compound & case & method & remark & result \\
\hline
the aqueous cleavage of the Zn-Te bond of Zn(OH)(H2O)2-TeH (a cluster model of ZnTe) by HF & 3 further explicit waters, etchant at 1 mol/L, a path on which the metal first binds the new group & ωB97M-V/SMD//B3LYP-D4 & this method missed its lab check; a structure keeps a stray imaginary mode; includes the metal's uptake of water; the metal may hold too few waters & electronic energy of the second transition state relative to the separated reactants (Zn-Te breaks) -65.9 kJ/mol \\
splitting of the SiH2-Si bond by HF at a (100)-type edge atom of a water-solvated ten-atom silicon cage with dangling bonds saturated by hydrogen & 1 M etchant, 3 more waters treated explicitly, associative channel & ωB97M-V/SMD//B3LYP-D4 & this method missed its lab check; no saddle was found, so a constrained structure stands in for it & electronic energy of the second transition state relative to the separated reactants (Si-Si breaks) 37.0 kJ/mol \\
HF-induced splitting of MoO2(OH)-OMoO2OH (MoO3 model cluster) at its Mo–O bond under aqueous conditions & 1 further explicit water, [etchant] = 1 M, path with the metal binding the incoming group first & ωB97M-V/SMD//B3LYP-D4 & this method missed its lab check; no saddle was found, so a constrained structure stands in for it; includes the metal's uptake of water; the metal may hold too few waters; forms with a further bridge, which can be much lower, were left out & electronic energy of the second transition state relative to the separated reactants (Mo-O breaks) -25.3 kJ/mol \\
HF2⁻ attack on the Ge-Ge bond of Ge(OGeH3)3-GeH3 in aqueous solution (cluster model of native-oxide-covered germanium) & 1 M etchant, 3 more waters treated explicitly, associative channel & ωB97M-V/SMD//B3LYP-D4 & this method missed its lab check; no saddle was found, so a constrained structure stands in for it & electronic energy of the second transition state relative to the separated reactants (Ge-Ge breaks) 73.6 kJ/mol \\
aqueous cleavage of the Si-B bond of SiH2(OH)-BH3⁻ (a cluster model of boron-doped silicon) by HF2⁻ with NH4⁺ & 3 extra explicit H2O, [preassociated etchant] = 1 M, direct route, no adduct & ωB97M-V/SMD//B3LYP-D4 & this method missed its lab check; no saddle was found, so a constrained structure stands in for it & electronic energy of the second transition state relative to the separated reactants (Si-F forms and Si-B breaks) -6.1 kJ/mol \\